DFT results

- Be2Zn3S5 (R3m): DFT-PBEsol single-crystal elastic constant C13 47.53 GPa, single-crystal elastic constant C33 178.7 GPa, single-crystal elastic constant C44 35.74 GPa, ν$_{H}$ 0.288, longitudinal sound velocity v$_{l}$ (polycrystalline) 6.212 km/s, transverse wave speed c$_{T}$ in a polycrystalline solid 3.387 km/s
- RbFr$_{2}$H$_{3}$ (I4/mmm, No. 139): SG4 single-crystal elastic constant C13 2.05 GPa, single-crystal elastic constant C33 24.61 GPa, single-crystal elastic constant C44 5.95 GPa, ν$_{H}$ 0.178, longitudinal sound velocity v$_{l}$ (polycrystalline) 2.020 km/s, transverse wave speed c$_{T}$ in a polycrystalline solid 1.264 km/s
- Au$_{3}$Rb$_{2}$CsAs$_{2}$ (R-3m, No. 166): DFT-PBEsol single-crystal elastic constant C13 18.70 GPa, single-crystal elastic constant C33 48.80 GPa, single-crystal elastic constant C44 11.09 GPa, ν$_{H}$ 0.311, longitudinal sound velocity v$_{l}$ (polycrystalline) 2.232 km/s, transverse wave speed c$_{T}$ in a polycrystalline solid 1.170 km/s
- Al$_{5}$P$_{2}$AsN$_{2}$ (I-4m2, No. 119): DFT-PBEsol single-crystal elastic constant C13 82.81 GPa, single-crystal elastic constant C33 151.9 GPa, single-crystal elastic constant C44 62.09 GPa, ν$_{H}$ 0.280, Vickers hardness (empirical model) 8.907 GPa, longitudinal sound velocity v$_{l}$ (polycrystalline) 7.884 km/s
- CuAgAu$_{2}$ (P4/mmm, No. 123): DFT-PBEsol single-crystal elastic constant C13 150.3 GPa, single-crystal elastic constant C33 172.3 GPa, single-crystal elastic constant C44 63.36 GPa, ħω_p (directional average) 8.243 eV, unscreened plasma energy in the basal plane 8.534 eV, intraband plasma frequency ω$_{p}$ (E ∥ c) 7.627 eV
- KScTe2 (P63/mmc): BEEF-vdW single-crystal elastic constant C13 17.27 GPa, single-crystal elastic constant C33 52.72 GPa, single-crystal elastic constant C44 16.95 GPa, ν$_{H}$ 0.254, longitudinal sound velocity v$_{l}$ (polycrystalline) 3.562 km/s, transverse wave speed c$_{T}$ in a polycrystalline solid 2.046 km/s
- In$_{3}$AsO$_{4}$ (P6$_{3}$, No. 173): DFT-PBEsol single-crystal elastic constant C13 11.22 GPa, single-crystal elastic constant C33 43.97 GPa, single-crystal elastic constant C44 17.02 GPa, ν$_{H}$ 0.178, longitudinal sound velocity v$_{l}$ (polycrystalline) 2.419 km/s, transverse wave speed c$_{T}$ in a polycrystalline solid 1.514 km/s
- ZnMoNbTi (P4mm, No. 99): DFT-PBEsol single-crystal elastic constant C13 116.2 GPa, single-crystal elastic constant C33 227.0 GPa, single-crystal elastic constant C44 41.93 GPa, ν$_{H}$ 0.360, longitudinal sound velocity v$_{l}$ (polycrystalline) 5.402 km/s, transverse wave speed c$_{T}$ in a polycrystalline solid 2.525 km/s
- MnPtCaSi$_{2}$ (I-4m2, No. 119): DFT-PBEsol single-crystal elastic constant C13 95.49 GPa, single-crystal elastic constant C33 172.3 GPa, single-crystal elastic constant C44 74.35 GPa, largest on-site spin moment 1.368 Bohr magnetons, ν$_{H}$ 0.277, longitudinal sound velocity v$_{l}$ (polycrystalline) 5.536 km/s
- AuScTe$_{2}$ (R-3m, No. 166): BEEF-vdW single-crystal elastic constant C13 31.21 GPa, single-crystal elastic constant C33 147.7 GPa, single-crystal elastic constant C44 3.28 GPa, ν$_{H}$ 0.380
- Mg$_{5}$Cd$_{2}$S$_{7}$ (R3m, No. 160): DFT-PBEsol single-crystal elastic constant C13 40.45 GPa, single-crystal elastic constant C33 93.75 GPa, single-crystal elastic constant C44 15.52 GPa, ν$_{H}$ 0.361, longitudinal sound velocity v$_{l}$ (polycrystalline) 5.309 km/s, transverse wave speed c$_{T}$ in a polycrystalline solid 2.473 km/s
- AgAuMg$_{2}$ (P4/mmm, No. 123): DFT-PBEsol single-crystal elastic constant C13 75.32 GPa, single-crystal elastic constant C33 97.52 GPa, single-crystal elastic constant C44 58.90 GPa, ħω_p (directional average) 8.217 eV, intraband plasma frequency ω$_{p}$ (E ∥ c) 8.201 eV, ρ × λ (directional average) 9.428 10⁻¹⁶ Ω m²
- Y2SiS (R-3m): DFT (r2SCAN) single-crystal elastic constant C13 49.25 GPa, single-crystal elastic constant C33 131.9 GPa, single-crystal elastic constant C44 65.10 GPa, ν$_{H}$ 0.241, longitudinal sound velocity v$_{l}$ (polycrystalline) 5.673 km/s, transverse wave speed c$_{T}$ in a polycrystalline solid 3.314 km/s
- WPtNi2 (I-4m2): DFT-PBEsol single-crystal elastic constant C13 229.9 GPa, single-crystal elastic constant C33 439.3 GPa, single-crystal elastic constant C44 150.5 GPa, ħω_p (directional average) 3.937 eV, unscreened plasma energy in the basal plane 4.519 eV, intraband plasma frequency ω$_{p}$ (E ∥ c) 2.378 eV
- WTi$_{2}$Mg (P4/mmm, No. 123): N12 single-crystal elastic constant C13 73.07 GPa, single-crystal elastic constant C33 97.01 GPa, single-crystal elastic constant C44 43.50 GPa, ν$_{H}$ 0.311, longitudinal sound velocity v$_{l}$ (polycrystalline) 4.672 km/s, transverse wave speed c$_{T}$ in a polycrystalline solid 2.447 km/s
- YLu$_{5}$O$_{9}$ (P31m, No. 157): DFT-PBEsol single-crystal elastic constant C13 109.2 GPa, single-crystal elastic constant C33 196.3 GPa, single-crystal elastic constant C44 88.07 GPa, ν$_{H}$ 0.363, longitudinal sound velocity v$_{l}$ (polycrystalline) 4.822 km/s, transverse wave speed c$_{T}$ in a polycrystalline solid 2.239 km/s
- LaEu$_{4}$Ba (P4/mmm, No. 123): hybrid DFT (HSE06) single-crystal elastic constant C13 10.58 GPa, single-crystal elastic constant C33 16.22 GPa, single-crystal elastic constant C44 11.35 GPa, largest on-site spin moment 7.278 Bohr magnetons, ν$_{H}$ 0.263, longitudinal sound velocity v$_{l}$ (polycrystalline) 2.149 km/s
- ScCsO$_{2}$ (R-3m, No. 166): DFT-PBEsol single-crystal elastic constant C13 35.74 GPa, single-crystal elastic constant C33 206.7 GPa, single-crystal elastic constant C44 34.20 GPa, ν$_{H}$ 0.265, longitudinal sound velocity v$_{l}$ (polycrystalline) 5.713 km/s, transverse wave speed c$_{T}$ in a polycrystalline solid 3.233 km/s
- AlRu$_{2}$P (P4/mmm, No. 123): DFT-PBEsol single-crystal elastic constant C13 136.6 GPa, single-crystal elastic constant C33 435.1 GPa, single-crystal elastic constant C44 86.49 GPa, ħω_p (directional average) 5.486 eV, unscreened plasma energy in the basal plane 5.917 eV, intraband plasma frequency ω$_{p}$ (E ∥ c) 4.503 eV
- Nb2VZn (P4/mmm): DFT-PBEsol single-crystal elastic constant C13 140.6 GPa, single-crystal elastic constant C33 204.2 GPa, single-crystal elastic constant C44 38.09 GPa, ν$_{H}$ 0.386, longitudinal sound velocity v$_{l}$ (polycrystalline) 5.304 km/s, transverse wave speed c$_{T}$ in a polycrystalline solid 2.286 km/s
- Li$_{2}$SiTeO$_{6}$ (R3, No. 146): DFT-PBEsol single-crystal elastic constant C13 13.48 GPa, single-crystal elastic constant C33 106.5 GPa, single-crystal elastic constant C44 12.30 GPa, ν$_{H}$ 0.302
- YInS2 (R-3m): SOGGA single-crystal elastic constant C13 31.31 GPa, single-crystal elastic constant C33 97.05 GPa, single-crystal elastic constant C44 28.61 GPa, ν$_{H}$ 0.255, longitudinal sound velocity v$_{l}$ (polycrystalline) 4.326 km/s, transverse wave speed c$_{T}$ in a polycrystalline solid 2.479 km/s
- Bi2Pd (I4/mmm): DFT-PBEsol single-crystal elastic constant C13 49.17 GPa, single-crystal elastic constant C33 79.24 GPa, single-crystal elastic constant C44 17.02 GPa, ν$_{H}$ 0.368, longitudinal sound velocity v$_{l}$ (polycrystalline) 2.775 km/s, transverse wave speed c$_{T}$ in a polycrystalline solid 1.268 km/s
- ZnNaKTe$_{2}$ (I-4m2, No. 119): DFT-PBEsol single-crystal elastic constant C13 10.50 GPa, single-crystal elastic constant C33 35.52 GPa, single-crystal elastic constant C44 3.93 GPa, ν$_{H}$ 0.329, longitudinal sound velocity v$_{l}$ (polycrystalline) 2.740 km/s, transverse wave speed c$_{T}$ in a polycrystalline solid 1.383 km/s